Simulation summary

Task: estimate the r2SCAN meta-GGA result for AgCu2Al (Pm).
Answer: density of states within about 0.2 eV of the Fermi energy 0.271 states/eV per atom